| Crystal | Method | m* of holes at 10° from the normal to (100) [mₑ] | Hole effective mass mh* at 22° to the [011] axis [mₑ] | Hole effective mass mh* at 15° to the [01−1] axis [mₑ] |
|---|---|---|---|---|
| tavorite-type LiTiO5P | r2SCAN | 2.7 | 9.9 | 27 |